Relaxed structures from a DFT study of vanadium (V, which isn't a vacancy) on Zn's site in MgZn3Se4 (P-43m)

They can include metastable forms and reference structures, such as a clean host or a free molecule. Learned potentials proposed many of the starting structures, and made any amorphous part.

A periodic cell (Mg6Se24VZn17, charge +3), relaxed in r2SCAN:
48
Lattice="-5.7376 -5.7376 5.7376 -5.7376 5.7376 5.7376 -5.7376 0 -11.4751" pbc="T T T"
Se -7.138 1.572 -7.295
Zn -8.509 -2.741 -5.838
Mg -5.67 -0.011 -5.715
Zn -8.704 2.997 -5.641
Se -7.184 -1.465 -4.273
Se -10.006 1.456 -4.28
Se -12.929 4.242 -4.272
Se -10.083 -4.159 -4.17
Se -12.884 -1.559 -4.168
Zn -8.496 0.092 -2.966
V -11.482 -2.858 -2.867
Zn -2.868 -0.02 -2.869
Zn -11.473 2.86 -2.873
Zn -5.73 2.862 -2.823
Se -10.075 -1.557 -1.562
Se -7.185 -4.243 -1.489
Se -4.254 -1.467 -1.469
Se -12.943 1.464 -1.459
Se -7.218 1.466 -1.453
Se -10.023 4.24 -1.466
Mg -11.512 0.023 0.044
Mg -5.732 -0.013 -0.014
Mg -0.071 -0.007 -0.021
Zn -8.603 2.859 0.024
Zn -8.51 -2.988 0.107
Se -10.022 -4.256 1.494
Se -12.943 -1.466 1.497
Se -7.216 -1.457 1.456
Se -9.993 1.443 1.456
Se -4.293 1.493 1.488
Se -7.222 4.269 1.469
Zn -2.952 -0.09 2.718
Zn -5.746 -2.874 2.818
Zn -8.606 -0.011 2.869
Zn -11.401 2.866 2.858
Zn -5.811 2.865 2.879
Zn -14.258 -0.094 3.021
Se -7.192 -4.255 4.242
Se -4.271 -1.465 4.242
Se -10.002 -1.456 4.28
Se -7.219 1.442 4.283
Se -4.298 4.276 4.274
Zn -8.715 -2.998 5.622
Mg -5.707 0.017 5.698
Zn -8.609 2.86 5.711
Mg -11.486 -0.011 5.751
Se -9.997 1.469 7.188
Zn -8.722 0.099 8.707

A periodic cell (Mg6Se24VZn17, charge +1, net moment 2 μB), relaxed in r2SCAN:
48
Lattice="-5.7376 -5.7376 5.7376 -5.7376 5.7376 5.7376 -5.7376 0 -11.4751" pbc="T T T"
Se -7.215 1.477 -7.208
Zn -8.57 -2.828 -5.772
Mg -5.709 -0.009 -5.727
Zn -8.645 2.906 -5.703
Se -10.003 -4.255 -4.265
Se -7.197 -1.467 -4.272
Se -10.012 1.464 -4.272
V -11.479 -2.86 -2.866
Zn -8.563 0.035 -2.906
Zn -2.869 -0.008 -2.87
Zn -11.477 2.866 -2.869
Zn -5.737 2.859 -2.856
Se -7.193 -4.265 -1.469
Se -9.996 -1.472 -1.477
Se -4.264 -1.472 -1.473
Se -12.943 1.464 -1.464
Se -7.211 1.468 -1.461
Se -10.008 4.26 -1.473
Zn -8.565 -2.904 0.034
Mg -11.488 0.013 0.022
Mg -5.738 -0.011 -0.009
Mg -0.031 -0.007 -0.009
Zn -8.607 2.865 0.008
Se -10.007 -4.263 1.474
Se -12.947 -1.468 1.478
Se -7.207 -1.465 1.471
Se -10.001 1.462 1.467
Se -4.286 1.469 1.47
Se -7.213 4.264 1.473
Zn -2.9 -0.024 2.825
Zn -5.739 -2.879 2.855
Zn -14.316 -0.022 2.912
Zn -8.607 -0.005 2.869
Zn -11.457 2.863 2.866
Zn -5.756 2.865 2.871
Se -7.209 -4.262 4.264
Se -10.009 -1.465 4.268
Se -4.271 -1.469 4.261
Se -7.212 1.462 4.27
Se -4.28 4.272 4.274
Zn -8.653 -2.908 5.703
Mg -11.478 -0.01 5.747
Mg -5.729 0.012 5.717
Zn -8.607 2.865 5.727
Se -7.221 -1.474 7.215
Se -10.003 1.468 7.197
Se -7.208 4.259 7.21
Zn -8.651 0.035 8.641

A periodic cell (Mg6Se24VZn17, charge -1, net moment 4 μB), relaxed in r2SCAN:
48
Lattice="-5.7376 -5.7376 5.7376 -5.7376 5.7376 5.7376 -5.7376 0 -11.4751" pbc="T T T"
Se -7.216 -1.442 -9.984
Zn -8.641 0.026 -8.57
Se -9.998 -1.487 -7.181
Se -7.301 1.468 -7.143
Zn -8.537 -2.901 -5.77
Mg -5.748 0.039 -5.767
Mg -11.47 -5.699 -5.708
Zn -8.678 2.838 -5.706
Se -9.912 -4.274 -4.335
Se -7.173 -1.466 -4.281
Se -10.037 1.427 -4.229
V -11.474 -2.871 -2.873
Zn -2.869 -0.006 -2.869
Zn -11.474 2.866 -2.871
Zn -8.59 -0.04 -2.844
Se -7.182 -4.265 -1.457
Se -4.265 -1.472 -1.462
Se -12.912 1.431 -1.51
Se -7.194 1.482 -1.477
Se -9.998 4.296 -1.49
Se -9.911 -1.474 -1.394
Zn -8.548 -2.852 0.045
Mg -11.458 -0.039 -0.023
Mg -5.75 -0.001 -0.003
Zn -8.617 2.874 -0.026
Se -12.955 -1.486 1.446
Se -9.988 -4.276 1.464
Se -7.172 -1.448 1.523
Se -10.008 1.474 1.452
Se -4.294 1.473 1.456
Se -7.213 4.263 1.464
Zn -11.484 -2.874 2.828
Zn -14.309 0.026 2.834
Zn -5.733 -2.871 2.909
Zn -8.612 0.022 2.872
Zn -11.471 2.864 2.861
Zn -5.742 2.864 2.876
Se -10.05 -1.449 4.219
Se -7.227 -4.274 4.273
Se -7.208 1.475 4.286
Se -4.303 4.276 4.279
Zn -8.667 -2.849 5.693
Mg -11.47 0 5.744
Mg -5.761 -0.041 5.762
Zn -8.597 2.877 5.762
Se -7.308 -1.473 7.137
Se -10.025 1.488 7.212
Zn -8.626 -0.025 8.58

A periodic cell (Mg6Se24VZn17, charge -3), relaxed in r2SCAN with forces of up to 0.16 eV/Å left:
48
Lattice="-5.7376 -5.7376 5.7376 -5.7376 5.7376 5.7376 -5.7376 0 -11.4751" pbc="T T T"
Zn -8.577 0.061 -8.539
Se -7.259 1.59 -7.152
Mg -5.797 0.075 -5.789
Mg -11.441 -5.644 -5.707
Zn -8.673 -2.75 -5.654
Zn -8.782 2.773 -5.655
Se -10.086 -4.114 -4.165
Se -7.187 -1.369 -4.237
Se -10.155 1.412 -4.131
Zn -2.866 -0.032 -2.921
Zn -8.596 0.028 -2.799
Zn -11.6 2.919 -2.79
V -11.604 -2.566 -2.72
Zn -13.409 -0.947 -2.112
Se -4.294 -1.454 -1.504
Se -7.188 1.544 -1.464
Se -10.036 4.329 -1.475
Se -9.817 -1.463 -1.353
Se -13.066 1.65 -1.382
Mg -11.661 -0.169 -0.264
Zn -8.498 -2.904 0.045
Mg -5.759 0.012 -0.014
Zn -8.671 2.882 -0.02
Se -10.113 1.417 1.339
Se -1.488 -1.4 1.444
Se -4.3 1.472 1.445
Se -7.205 4.269 1.401
Se -10.017 -4.26 1.46
Se -13.06 -1.46 1.493
Se -7.168 -1.449 1.511
Zn -5.64 -2.885 2.832
Zn -11.515 -2.802 2.8
Zn -14.38 0.081 2.848
Zn -8.658 0.052 2.787
Zn -11.475 2.859 2.805
Zn -5.733 2.901 2.861
Se -7.203 -4.308 4.176
Se -10.028 -1.446 4.178
Se -7.276 1.531 4.206
Se -4.306 -1.381 4.276
Se -12.867 1.441 4.273
Se -4.342 4.262 4.323
Zn -8.658 -2.932 5.605
Mg -5.837 0.052 5.706
Mg -11.36 0.038 5.779
Zn -8.674 2.878 5.773
Se -7.303 -1.505 6.912
Se -9.925 1.459 7.25

A periodic cell (Mg6Se24VZn17, charge -3, net moment 4 μB), relaxed in r2SCAN:
48
Lattice="-5.7376 -5.7376 5.7376 -5.7376 5.7376 5.7376 -5.7376 0 -11.4751" pbc="T T T"
Se -7.215 -1.436 -9.959
Zn -8.681 -0.039 -8.508
Se -7.289 1.449 -7.208
Se -10.043 -1.542 -7.112
Mg -5.744 0.076 -5.805
Zn -8.661 2.811 -5.78
Mg -11.477 -5.671 -5.663
Zn -8.56 -2.933 -5.699
Mg -11.502 -0.038 -5.67
Se -9.917 -4.308 -4.266
Se -7.173 -1.428 -4.301
Se -10.022 1.447 -4.232
V -11.474 -2.869 -2.884
Zn -5.768 -2.866 -2.884
Zn -2.872 0.003 -2.867
Zn -11.47 2.865 -2.867
Zn -8.581 -0.017 -2.84
Se -9.929 -1.454 -1.454
Se -4.279 -1.468 -1.474
Se -12.928 1.449 -1.508
Se -7.167 1.489 -1.47
Se -9.998 4.295 -1.489
Mg -11.448 -0.035 -0.068
Zn -8.542 -2.833 -0.024
Mg -5.75 -0.008 0.012
Zn -8.61 2.876 -0.029
Se -9.974 -4.265 1.441
Se -12.909 -1.539 1.373
Se -10.037 1.507 1.431
Se -7.183 -1.454 1.522
Se -4.287 1.439 1.485
Se -7.205 4.266 1.47
Zn -11.459 -2.873 2.828
Zn -14.271 -0.057 2.783
Zn -5.754 -2.883 2.908
Zn -8.603 0.071 2.869
Zn -5.719 2.866 2.883
Se -10.033 -1.448 4.216
Se -12.93 1.428 4.248
Se -7.24 -4.27 4.299
Se -7.181 1.508 4.315
Se -4.313 4.307 4.295
Mg -11.468 -0.009 5.728
Zn -8.668 -2.835 5.752
Zn -8.598 2.896 5.771
Se -7.294 -1.45 7.185
Se -10.046 1.488 7.201
Zn -8.638 -0.013 8.574

A periodic cell (Mg6Se24VZn17, charge -2, net moment 5 μB), relaxed in r2SCAN:
48
Lattice="-5.7376 -5.7376 5.7376 -5.7376 5.7376 5.7376 -5.7376 0 -11.4751" pbc="T T T"
Zn -8.65 -0.029 -8.534
Se -7.277 1.451 -7.213
Se -10.028 -1.519 -7.14
Mg -5.75 0.056 -5.804
Zn -8.649 2.809 -5.771
Mg -11.47 -5.684 -5.669
Zn -8.555 -2.916 -5.71
Mg -11.495 -0.059 -5.661
Se -9.908 -4.306 -4.286
Se -7.164 -1.442 -4.281
Se -10.024 1.448 -4.238
V -11.469 -2.858 -2.914
Zn -2.869 -0.003 -2.869
Zn -11.474 2.864 -2.871
Zn -8.586 -0.014 -2.845
Se -7.19 -4.282 -1.475
Se -9.92 -1.457 -1.454
Se -4.272 -1.47 -1.465
Se -12.924 1.45 -1.501
Se -7.164 1.504 -1.473
Se -9.991 4.282 -1.484
Mg -11.453 -0.053 -0.067
Zn -8.566 -2.832 -0.01
Mg -5.75 0.003 0.007
Zn -8.616 2.868 -0.023
Se -9.975 -4.279 1.445
Se -12.919 -1.526 1.404
Se -10.021 1.473 1.447
Se -1.489 -1.456 1.486
Se -7.196 -1.434 1.519
Se -4.286 1.45 1.479
Se -7.207 4.263 1.467
Zn -11.453 -2.865 2.82
Zn -14.291 -0.034 2.803
Zn -5.77 -2.85 2.927
Zn -8.612 0.05 2.879
Zn -11.486 2.865 2.856
Zn -5.729 2.862 2.883
Se -10.032 -1.441 4.225
Se -7.241 -4.277 4.294
Se -7.191 1.474 4.3
Se -4.314 4.29 4.286
Zn -8.653 -2.837 5.749
Mg -11.47 0.006 5.737
Zn -8.603 2.869 5.76
Se -7.32 -1.441 7.182
Se -10.063 1.516 7.216
Zn -8.642 -0.001 8.585

A periodic cell (Mg6Se24VZn17, net moment 3 μB), relaxed in r2SCAN with forces of up to 0.11 eV/Å left:
48
Lattice="-5.7376 -5.7376 5.7376 -5.7376 5.7376 5.7376 -5.7376 0 -11.4751" pbc="T T T"
Se -7.21 -1.446 -9.999
Se -7.322 1.45 -7.105
Zn -8.534 -2.838 -5.802
Mg -5.738 0.014 -5.722
Zn -8.682 2.891 -5.677
Se -9.879 -4.304 -4.38
Se -7.192 -1.462 -4.267
Se -10.036 1.46 -4.24
V -11.468 -3.004 -2.881
Zn -8.596 0.002 -2.866
Zn -2.869 -0.007 -2.868
Zn -11.477 2.881 -2.868
Se -7.187 -4.265 -1.466
Se -9.985 -1.462 -1.466
Se -4.266 -1.47 -1.468
Se -12.92 1.461 -1.497
Se -7.205 1.48 -1.473
Se -10.007 4.29 -1.472
Zn -8.589 -2.865 0
Mg -11.47 -0.007 -0.01
Mg -5.745 0.001 -0.008
Zn -8.613 2.87 -0.005
Se -9.992 -4.261 1.47
Se -12.935 -1.475 1.467
Se -7.204 -1.464 1.471
Se -10.002 1.466 1.464
Se -4.289 1.473 1.464
Se -7.212 4.266 1.469
Zn -11.469 -2.873 2.864
Zn -5.747 -2.872 2.874
Zn -14.304 -0.011 2.873
Zn -8.608 -0.006 2.869
Zn -2.906 -0.001 2.868
Zn -11.465 2.866 2.862
Zn -5.748 2.865 2.874
Se -7.224 -4.259 4.27
Se -10.016 -1.462 4.268
Se -4.281 -1.469 4.271
Se -7.213 1.466 4.274
Se -4.287 4.273 4.269
Mg -5.743 -5.728 5.72
Zn -8.628 -2.86 5.737
Mg -11.473 0.003 5.749
Zn -8.602 2.872 5.742
Mg -5.752 -0.008 5.751
Se -7.237 -1.461 7.21
Se -10.011 1.483 7.211
Zn -8.625 0.004 8.606

A periodic cell (Mg6Se24VZn17, charge +2, net moment 1 μB), relaxed in r2SCAN with forces of up to 0.11 eV/Å left:
48
Lattice="-5.7376 -5.7376 5.7376 -5.7376 5.7376 5.7376 -5.7376 0 -11.4751" pbc="T T T"
Se -7.211 1.54 -7.275
Zn -8.544 -2.778 -5.805
Mg -5.698 0.008 -5.736
Zn -8.673 2.955 -5.671
Se -7.19 -1.454 -4.28
Se -10.013 1.463 -4.28
Se -12.931 4.249 -4.276
Se -10.007 -4.191 -4.198
Se -12.949 -1.531 -4.196
V -11.477 -2.857 -2.865
Zn -2.87 -0.016 -2.868
Zn -8.533 0.068 -2.938
Zn -11.475 2.863 -2.869
Zn -5.735 2.862 -2.837
Se -7.189 -4.258 -1.475
Se -10.006 -1.527 -1.539
Se -4.261 -1.474 -1.474
Se -12.942 1.466 -1.456
Se -7.216 1.466 -1.458
Se -10.02 4.251 -1.462
Mg -11.497 0.006 0.023
Mg -5.737 -0.016 -0.014
Mg -0.042 0.009 0
Zn -8.607 2.86 0.017
Zn -8.544 -2.955 0.074
Se -10.02 -4.264 1.488
Se -12.946 -1.462 1.49
Se -7.216 -1.464 1.46
Se -10.001 1.448 1.459
Se -4.286 1.478 1.474
Se -7.218 4.262 1.474
Zn -5.742 -2.875 2.835
Zn -2.917 -0.061 2.768
Zn -8.607 -0.008 2.868
Zn -11.439 2.866 2.858
Zn -5.775 2.864 2.876
Zn -14.296 -0.057 2.969
Se -4.272 -1.462 4.249
Se -7.194 -4.263 4.25
Se -10.002 -1.462 4.275
Se -7.213 1.448 4.28
Se -4.29 4.282 4.281
Zn -8.672 -2.954 5.66
Mg -5.721 0.003 5.717
Zn -8.608 2.861 5.718
Mg -11.48 -0.015 5.754
Se -9.998 1.467 7.196
Zn -8.681 0.066 8.676

A periodic cell (Mg12Se48VZn35, charge +1, net moment 2 μB), relaxed in r2SCAN:
96
Lattice="5.7376 11.4751 5.7376 5.7376 5.7376 -11.4751 -5.7376 11.4751 -5.7376" pbc="T T T"
Se 1.479 18.707 -15.73
Zn 2.909 17.182 -14.299
Se 4.268 12.945 -12.943
Se 1.464 15.74 -12.942
Mg -0.003 11.473 -11.47
Zn 2.876 14.348 -11.468
Mg 0.021 17.195 -11.447
Zn 2.911 20.048 -11.433
Se 4.268 9.993 -9.988
Se 1.473 12.943 -10.002
Se -1.473 15.745 -10.004
Se 4.271 15.751 -10.009
Se 1.469 18.687 -9.996
Se 4.272 21.489 -10.005
V 5.739 8.606 -8.6
Zn 2.841 11.517 -8.557
Zn 0 14.349 -8.598
Zn 5.738 14.363 -8.609
Zn 2.877 17.208 -8.602
Zn 0.003 20.082 -8.583
Zn 5.732 20.068 -8.609
Zn 2.86 22.945 -8.606
Zn 5.73 25.804 -8.607
Se 4.264 7.219 -7.218
Se 1.461 10.009 -7.202
Se 7.212 9.997 -7.217
Se -1.478 12.947 -7.204
Se 4.276 12.962 -7.201
Se 1.471 15.746 -7.208
Se 7.204 15.755 -7.208
Se 4.266 18.684 -7.207
Se 1.47 21.483 -7.202
Se 7.204 21.484 -7.209
Se 4.266 24.412 -7.207
Zn 8.59 14.343 -5.754
Zn -2.829 14.405 -5.773
Zn 8.567 20.041 -5.777
Zn 2.845 8.655 -5.694
Mg -0.002 11.488 -5.731
Mg 5.716 11.498 -5.717
Zn 2.864 14.354 -5.731
Mg 0.012 17.22 -5.744
Mg 5.726 17.212 -5.743
Zn 2.863 20.075 -5.739
Zn 2.869 25.813 -5.74
Se 1.47 7.215 -4.272
Se -1.474 10.011 -4.274
Se 4.278 10.015 -4.251
Se 1.473 12.948 -4.268
Se 7.206 12.945 -4.274
Se 4.268 15.747 -4.269
Se 10.006 15.737 -4.28
Se -1.451 15.753 -4.264
Se 1.466 18.682 -4.27
Se 7.191 18.685 -4.269
Se 4.259 21.483 -4.27
Zn 2.876 5.751 -2.868
Zn 0 8.619 -2.866
Zn 2.866 11.488 -2.859
Zn 0.022 14.348 -2.863
Zn 5.728 14.341 -2.875
Zn 2.861 17.21 -2.876
Zn 8.566 17.173 -2.915
Zn -2.828 17.252 -2.905
Zn -0.004 20.085 -2.885
Zn 5.712 20.085 -2.866
Zn 2.857 22.952 -2.876
Se 1.463 4.279 -1.479
Se 4.268 7.208 -1.461
Se 1.469 10.013 -1.474
Se -1.454 12.949 -1.463
Se 4.274 12.946 -1.468
Se 1.473 15.746 -1.47
Se 7.204 15.744 -1.47
Se -1.464 18.684 -1.467
Se 4.262 18.679 -1.471
Se 1.464 21.483 -1.47
Mg 0.023 5.765 -0.014
Zn 2.872 8.621 -0.01
Mg 0.012 11.473 0.005
Mg 5.736 11.474 -0.002
Zn 2.867 14.339 -0.01
Mg 0.007 17.211 -0.004
Mg 5.734 17.217 -0.003
Zn 2.862 20.076 -0.006
Se 1.473 7.221 1.469
Se 4.268 10.01 1.465
Se 1.468 12.949 1.464
Se 7.201 12.947 1.462
Se 4.266 15.744 1.459
Se 1.466 18.68 1.468
Zn 2.86 11.469 2.854
Zn 5.733 14.347 2.85
Zn 2.872 17.207 2.86
Se 4.268 12.943 4.258
Mg 5.72 11.464 5.718

A periodic cell (Mg12Se48VZn35, net moment 3 μB), relaxed in r2SCAN:
96
Lattice="5.7376 11.4751 5.7376 5.7376 5.7376 -11.4751 -5.7376 11.4751 -5.7376" pbc="T T T"
Zn 2.863 11.478 -14.34
Zn -0.001 14.366 -14.343
Se 1.465 15.783 -12.951
Se 4.258 12.943 -12.926
Zn 2.858 8.627 -11.471
Mg 0 11.485 -11.474
Mg 5.728 11.464 -11.457
Zn 2.862 14.364 -11.485
Mg -0.022 17.219 -11.456
Zn 2.873 20.104 -11.473
Se 4.251 10.012 -9.981
Se 1.475 12.96 -10.023
Se -1.478 15.742 -9.993
Se 4.268 15.749 -10.009
Se 1.472 18.691 -10.015
Se 4.273 21.495 -10.002
Se 7.206 24.435 -10.002
Zn 2.841 5.741 -8.575
V 5.766 8.483 -8.633
Zn -0.004 8.611 -8.605
Zn -2.868 11.481 -8.612
Zn 2.849 11.483 -8.608
Zn 5.732 14.339 -8.61
Zn 0.023 14.355 -8.628
Zn 2.868 17.215 -8.614
Zn 5.733 20.086 -8.609
Zn 2.868 22.96 -8.61
Se 1.459 10.016 -7.199
Se 7.208 10.014 -7.207
Se 4.267 12.938 -7.21
Se -1.434 12.953 -7.246
Se 1.478 15.747 -7.211
Se 7.204 15.746 -7.211
Se 4.269 18.683 -7.212
Se 10.003 18.694 -7.197
Se 1.472 21.488 -7.21
Se 7.196 21.489 -7.211
Se 4.271 24.432 -7.209
Se 4.182 7.222 -7.122
Zn -2.797 14.375 -5.791
Zn 2.866 2.87 -5.737
Mg -0.003 5.745 -5.732
Zn -2.869 8.611 -5.743
Zn 2.808 8.638 -5.673
Mg -0.005 11.49 -5.737
Mg 5.74 11.47 -5.744
Zn 2.872 14.338 -5.743
Zn 8.61 14.36 -5.733
Mg 0.014 17.224 -5.747
Mg 5.735 17.215 -5.738
Zn 2.873 20.085 -5.745
Se -4.143 12.9 -4.373
Se -1.449 9.991 -4.271
Se 4.266 10.017 -4.26
Se 1.469 12.951 -4.267
Se 7.206 12.953 -4.276
Se 4.264 15.745 -4.27
Se -1.451 15.759 -4.274
Se 10.005 15.782 -4.258
Se 1.475 18.69 -4.275
Se 7.205 18.685 -4.266
Se 4.267 21.487 -4.271
Se 1.433 7.212 -4.231
Zn -0.002 2.878 -2.868
Zn 2.861 5.745 -2.868
Zn 5.739 8.61 -2.872
Zn -2.818 11.465 -2.869
Zn 2.868 11.482 -2.864
Zn 5.725 14.334 -2.873
Zn 0.006 14.355 -2.869
Zn -2.862 17.207 -2.866
Zn 2.866 17.216 -2.873
Zn -0.002 20.08 -2.881
Zn -0.014 8.608 -2.839
Se 1.473 4.273 -1.465
Se 4.271 7.211 -1.472
Se 1.47 10.015 -1.467
Se 4.262 12.948 -1.46
Se -1.459 12.958 -1.461
Se 7.184 15.728 -1.465
Se 1.469 15.756 -1.468
Se -1.469 18.694 -1.468
Se 4.267 18.685 -1.47
Se 1.476 21.471 -1.492
Zn 2.865 8.605 -0.005
Mg 0.005 11.48 0.005
Mg 5.738 11.479 0.001
Zn 2.864 14.353 0
Mg 0.001 17.226 0.002
Mg 0.017 22.942 -0.029
Se 1.472 7.204 1.471
Se 4.264 10.008 1.465
Se 1.471 12.951 1.472
Se 7.202 12.952 1.471
Se 4.263 15.752 1.471
Zn 2.87 11.476 2.87

A periodic cell (Mg12Se48VZn35, charge +2, net moment 1 μB), relaxed in r2SCAN:
96
Lattice="5.7376 11.4751 5.7376 5.7376 5.7376 -11.4751 -5.7376 11.4751 -5.7376" pbc="T T T"
Se 1.468 18.758 -15.67
Zn 2.926 17.148 -14.254
Se 4.265 12.93 -12.936
Se 1.456 15.727 -12.935
Se 4.269 24.421 -12.935
Zn 2.875 14.332 -11.462
Mg 0.029 17.203 -11.457
Zn 2.928 20.015 -11.394
Se 1.463 12.934 -10.007
Se 7.188 12.969 -10.01
Se 4.264 15.748 -10.011
Se -1.48 15.759 -10.024
Se 1.453 18.685 -9.989
Se 4.268 21.494 -10.007
Se 4.282 9.94 -9.924
V 5.741 8.605 -8.601
Zn -0.008 14.363 -8.615
Zn 5.74 14.385 -8.597
Zn 2.874 17.204 -8.603
Zn 0.006 20.091 -8.565
Zn 5.731 20.068 -8.606
Zn 2.857 22.951 -8.602
Zn 5.735 25.787 -8.605
Zn 2.811 11.555 -8.52
Se 4.277 7.28 -7.271
Se 7.201 9.943 -7.281
Se 1.453 10.009 -7.205
Se -1.481 12.95 -7.209
Se 4.281 12.969 -7.197
Se 1.463 15.744 -7.21
Se 7.213 15.763 -7.204
Se 4.26 18.686 -7.208
Se 1.473 21.488 -7.198
Se 7.212 21.486 -7.205
Se 4.27 24.409 -7.208
Zn 8.592 14.349 -5.751
Zn -2.811 14.436 -5.808
Mg 11.448 17.209 -5.75
Zn 8.551 20.011 -5.803
Zn 2.874 25.807 -5.75
Zn 2.815 8.694 -5.662
Mg -0.007 11.5 -5.721
Mg 5.711 11.491 -5.725
Zn 2.863 14.374 -5.723
Mg 0.013 17.229 -5.743
Mg 5.727 17.219 -5.747
Zn 2.86 20.076 -5.736
Mg 5.726 22.935 -5.735
Se 1.466 7.206 -4.283
Se -1.481 10.012 -4.272
Se 4.286 10.015 -4.25
Se 7.213 12.936 -4.288
Se 1.479 12.952 -4.268
Se -1.457 15.746 -4.258
Se 10.024 15.732 -4.274
Se 4.273 15.759 -4.266
Se 1.462 18.693 -4.259
Se 7.197 18.698 -4.257
Se 4.254 21.485 -4.265
Zn 2.88 5.76 -2.873
Zn -0.004 8.611 -2.867
Zn 2.879 11.503 -2.851
Zn 5.732 14.343 -2.888
Zn 0.044 14.355 -2.858
Zn 8.556 17.148 -2.948
Zn 2.863 17.222 -2.876
Zn -0.005 20.097 -2.874
Zn 5.694 20.09 -2.864
Zn 2.85 22.956 -2.881
Se 1.457 4.281 -1.489
Se 4.264 7.21 -1.462
Se 1.467 10.015 -1.484
Se -1.456 12.959 -1.468
Se 4.286 12.954 -1.468
Se 7.217 15.746 -1.478
Se 1.481 15.752 -1.466
Se 4.259 18.687 -1.466
Se 1.465 21.5 -1.455
Mg 0.029 5.755 -0.012
Zn 2.864 8.625 -0.016
Mg 0.015 11.47 0.01
Mg 5.737 11.475 0.004
Zn 2.873 14.34 -0.009
Mg 0.012 17.209 -0.002
Mg 5.731 17.212 -0.018
Zn 2.854 20.076 -0.005
Se 4.263 10.007 1.465
Se 1.472 12.955 1.466
Se 7.208 12.953 1.46
Se 4.271 15.747 1.456
Se 1.471 18.678 1.47
Zn 2.932 5.83 2.788
Zn 2.865 11.474 2.848
Zn 5.734 14.349 2.834
Zn 2.876 17.203 2.853
Se 4.282 12.949 4.254

A periodic cell (Mg6Se24VZn17, charge +2, net moment 1 μB), relaxed in HSE06:
48
Lattice="-5.7376 -5.7376 5.7376 -5.7376 5.7376 5.7376 -5.7376 0 -11.4751" pbc="T T T"
Se -7.195 1.553 -7.287
Zn -8.55 -2.778 -5.801
Mg -5.693 0.011 -5.737
Zn -8.666 2.959 -5.676
Se -7.185 -1.451 -4.287
Se -10.018 1.466 -4.287
Se -10.025 -4.178 -4.183
Se -12.934 -1.545 -4.185
V -11.479 -2.856 -2.864
Zn -2.869 -0.023 -2.869
Zn -8.541 0.066 -2.946
Zn -11.476 2.872 -2.869
Zn -14.412 0.064 -2.792
Zn -5.738 2.865 -2.831
Se -10.021 -1.543 -1.551
Se -7.182 -4.257 -1.477
Se -4.266 -1.474 -1.469
Se -12.936 1.468 -1.451
Se -7.22 1.459 -1.457
Se -10.021 4.256 -1.458
Mg -11.498 0.001 0.02
Mg -5.736 -0.012 -0.014
Mg -0.046 0.013 0.002
Zn -8.608 2.86 0.018
Zn -8.545 -2.96 0.072
Se -10.023 -4.267 1.491
Se -12.942 -1.457 1.488
Se -7.211 -1.463 1.451
Se -10.001 1.436 1.453
Se -4.294 1.48 1.476
Se -7.212 4.263 1.469
Zn -5.738 -2.873 2.83
Zn -2.918 -0.053 2.766
Zn -8.607 -0.016 2.868
Zn -11.433 2.865 2.852
Zn -5.782 2.864 2.883
Zn -14.297 -0.051 2.97
Se -7.19 -4.266 4.247
Se -10.005 -1.461 4.286
Se -4.274 -1.456 4.251
Se -7.213 1.435 4.284
Se -4.297 4.286 4.287
Zn -8.67 -2.96 5.663
Mg -5.72 0 5.72
Zn -8.606 2.86 5.716
Mg -11.48 -0.011 5.753
Se -9.994 1.459 7.194
Se -7.194 4.255 7.195

A periodic cell (Mg6Se24VZn17, charge +1, net moment 2 μB), relaxed in HSE06:
48
Lattice="-5.7376 -5.7376 5.7376 -5.7376 5.7376 5.7376 -5.7376 0 -11.4751" pbc="T T T"
Se -7.2 1.487 -7.222
Zn -8.58 -2.83 -5.765
Mg -5.713 -0.004 -5.731
Zn -8.636 2.909 -5.711
Se -12.939 -1.487 -4.25
Se -7.193 -1.463 -4.277
Se -10.013 1.465 -4.279
Se -10.019 -4.247 -4.248
V -11.48 -2.863 -2.865
Zn -8.574 0.028 -2.905
Zn -2.87 -0.01 -2.87
Zn -11.476 2.871 -2.869
Zn -5.737 2.866 -2.856
Zn -14.378 0.028 -2.833
Se -7.196 -4.267 -1.472
Se -10.016 -1.486 -1.486
Se -4.272 -1.465 -1.463
Se -12.939 1.467 -1.459
Se -7.208 1.461 -1.466
Se -10.015 4.264 -1.462
Zn -8.577 -2.908 0.031
Mg -11.487 0.008 0.015
Mg -5.738 -0.005 -0.005
Mg -0.027 -0.003 -0.005
Zn -8.605 2.864 0.006
Se -10.015 -4.27 1.474
Se -12.942 -1.461 1.472
Se -7.206 -1.465 1.459
Se -10.006 1.456 1.46
Se -4.281 1.471 1.47
Se -7.206 4.272 1.463
Zn -2.893 -0.025 2.824
Zn -5.74 -2.872 2.856
Zn -14.324 -0.024 2.912
Zn -8.607 -0.007 2.868
Zn -11.454 2.866 2.867
Zn -5.76 2.866 2.87
Se -7.199 -4.272 4.262
Se -10.01 -1.462 4.279
Se -4.273 -1.461 4.267
Se -7.208 1.455 4.278
Se -4.287 4.276 4.276
Zn -8.638 -2.909 5.703
Mg -11.479 -0.004 5.743
Mg -5.73 0.006 5.724
Zn -8.61 2.864 5.73
Se -10.007 1.461 7.203
Se -7.201 4.263 7.2
